{"compound": "Pb3MgNb2O9", "space_group": "P-3m1", "system": "gap: HSE06, wavelength: 589, thickness: 500", "method": "an independent-particle absorption spectrum with spin-orbit coupling (PBE, with HSE06's shift)", "Vd (with SOC)": 14.7}